DFT results

hexagonal GaN, boron–manganese complex (BGa–MnGa), C1 geometry, q = +1 by PBEsol at r2SCAN's lattice -> average distance between the defect B atom and 4 neighboring N atoms 1.653 angstrom